compound  case  theory  remark  segregation energy ΔE_seg from a bulk Rh substitutional site (negative if bound) [eV]
scandium at the Σ5 (210)[001] symmetric tilt grain boundary in fcc rhodium  Rh-site substitution at the site of greatest compression, GB area per solute 0.81 nm²  r²SCAN  this method missed its lab check  -0.14